Simulation summary

Q: What does r2SCAN+rVV10 give for a Ta atom (in F4Ta; bonded to 4 F, and to 2 Si of the surface) of reacted TaF5 (split into F4Ta (on Si and Ti) and F (on Ti)) on bare C54-TiSi2(001) (coverage 0.64 per nm²) (remark: the thin slab distorts; the surface is metastable, as it has a lower form; other products may be lower)?
A: The smallest bonded Ta–F distance is 1.88 Å, the maximum bond distance r_max(Ta–F) is 2.06 Å, the min. Ta-Si bond length (to surface) is 2.56 Å, the maximum Ta–Si bond distance to the substrate is 2.57 Å and the z coordinate relative to the highest non-hydrogen atom of the slab without adsorbate is 2.0 Å.